DFT results

Formula & Symmetry & Case & Theory & Remark & Result \\
\hline
product complex of the gas-phase ligand exchange Ir(acac)3 + BH3 → IrH(acac)2 + BH2OC(CH3)(CHC(CH3)(O)) & - & singlet; acac: acetylacetonate & r2SCAN-D4//ωB97X-D3(BJ) & not checked against measurements & ΔH(298 K) relative to separated reactants -135.0 kJ/mol \\
hydroxylated monoclinic ZrO$_{2}$(001) surface (7.5 bridging OH/nm²) & - & C atom (in C6H16HfN2; bonded to 3 H and N; one of 2 alike) of the adsorbed product of the step O-H* + O-Hf(NEtMe)3* → (O)2Hf(NEtMe)2* + HNEtMe (earlier: Hf(NEtMe)4 binds at O-H and loses NEtMe as HNEtMe), at a coverage of 0.93/nm² & PBEsol ΔSCF on r2SCAN+rVV10 geometries & its lab check passed, but had no case like this; the product may have lower forms & C 1s core ionization energy (relative to the vacuum level of the surface with no adsorbate, calibrated using one experimental peak) 290.63 eV \\
hydroxylated bixbyite Y$_{2}$O$_{3}$(111) (3.1 bridging OH nm⁻²) & - & reaction O-H* + Ti(NMe2)4 → O-Ti(NMe2)3* + HNMe2 (first ligand exchange), surface cell area 1.94 nm² & ωB97M-V//r2SCAN+rVV10 & not checked against measurements; other bonds change too & adsorption energy before reaction (negative if bound) -2.35 eV \\
a-HfO$_{2}$ on a-SiO$_{2}$ & - & O atom (bonded to 3 Hf at 2.05 to 2.11 Å; 2.5 Å from the defect's centre; 2.1 Å into the amorphous HfO2 from the interface) at an O vacancy with added H (charge -1; 1.6 Å into the amorphous HfO2 from the interface) in a stack & HSE06 ΔSCF & atoms' shifts narrowly missed their lab check; one small model of the interface; includes a wider rearrangement of the stack; atoms move off their sites & O 1s core-level shift (CLS) referenced to the same atom in the defect-free cell -0.56 eV \\
clean Cu(111) & - & N atom (bonded to 2 C and Ti; N-C 1.45 Å, N-Ti 1.94 Å) of intact adsorbed Ti(NMe2)4, at a coverage of 0.67/nm² & r2SCAN on r2SCAN+rVV10 geometries & the hole is probably overscreened in this small cell; a charge-transfer final state, so the main line may lie higher & net Bader charge of the core-ionized nitrogen atom, core-hole charge included -1.17 e; number of electrons gained by the adsorbate on core-hole formation from Bader analysis, which overestimates the charge transfer 0.62 \\
SiO$_{2}$(101) surface (α-cristobalite) bearing 4.9 OH/nm² as single silanols & - & reaction O-Co(EtCp)* + H2O → O-Co(OH)* + EtCpH (co-reactant's ligand exchange; following O-H* + Co(EtCp)2 → O-Co(EtCp)* + EtCpH; the grafted Co is bonded to one O and one OH of the surface), surface cell area 1.63 nm² & r2SCAN+rVV10 & this method missed its lab check on barriers; a spin crossing wasn't calculated; its electronic state is in doubt & surface reaction barrier from the adsorbed reactant, E$_{act}$ 1.00 eV; overall activation energy, largest rise from any state to a later one, with desorption included 1.58 eV \\
bare MgO(100) & - & ordered monolayer of the alcohol C12H26O (R-OH → RO* + H*, R = dodecyl, H* on a surface anion), 4.55 molecules per nm², 2 per cell & rev-vdW-DF2 & protons moved, so the layer isn't quite the equation's product & number of gauche defects in the tails 0 per cell; average number of bonds to the surface 1 per molecule; mean bond length between adsorbate O and surface Mg 2.08 Å \\
gallium nitride (GaN) & - & complex formed by a Zn dopant on a Ga site and a Fe dopant on a Ga site (Zn$_{Ga}$–Fe$_{Ga}$), charge 0, spin 2, about C1 symmetry, nucleus: Fe with 4 N at 1.87 to 1.95 Å, part of the defect and with the most spin & DFT-HSE06 & - & spin-up minus spin-down electron count in the atom's Voronoi cell 3.837 electrons; PAW-sphere s spin population of the atom 0.019 electrons; p-projected spin magnetization within the atom's PAW sphere 0.072 electrons; d contribution to the site's PAW-sphere spin magnetisation 3.661 electrons \\
zirconium interstitial in hydrogenated SiCN glass, 39 at.% hydrogen & - & E$_{F}$ halfway between the valence and conduction band edges & r2SCAN+rVV10 on r2SCAN geometries & not checked against measurements; the glass is a bond-switching model; no lower charge was tried & most stable charge state 0.00 e \\
AlN(10$\bar{1}$0) slab with a single H adsorbed on every top-layer N and a single NH$_{2}$ on every top-layer Al & - & band of the Al-N stretch of NH2 bonded to Al (the higher in wavenumber of 2 such; one mode per cell) at the reacting site before the step N-H* + MoO2Cl2 → N-MoO2Cl* + HCl, 0.9 nm² supercell & r2SCAN+rVV10 & not checked against measurements; less sure, as it couples to atoms that were held & IR band intensity per simulation cell (electric field along the surface normal) 130 km/mol \\
BN & F$\bar{4}$3m, cubic & vanadium dopant on a B site, charge -1, spin 3/2, about C3v symmetry, nucleus: B with 4 N at 1.50 to 1.58 Å, 2.64 Å from the atom with the most spin, mean of 3 alike & DFT-HSE06 & - & ¹¹B quadrupolar coupling constant C$_{Q}$ -0.59 MHz; electric field gradient asymmetry parameter 0.23; spin-up minus spin-down electron count in the atom's Voronoi cell 0.034 electrons; PAW-sphere s spin population of the atom 0.002 electrons; p-projected spin magnetization within the atom's PAW sphere 0.005 electrons \\
bare α-Al$_{2}$O$_{3}$ (0001) substrate & - & O atom (bonded to C, and to Al of the surface; O-C 1.17 Å, O-surface Al 2.05 Å; one of 2 alike) of intact adsorbed dicobalt hexacarbonyl tert-butylacetylene, at a coverage of 0.73/nm² & r2SCAN on r2SCAN+rVV10 geometries & a bond of the surface opens; less sure, as electrons probably drifted into a level that the hole pulls down & net Bader charge of the core-ionized oxygen atom, core-hole charge included -0.78 e; number of electrons gained by the adsorbate on core-hole formation from Bader analysis, which overestimates the charge transfer 0.16 \\